[r²SCAN] SrTiF6 (space group P4_2/mcm, tetragonal): volume = 14.0 Å³ per atom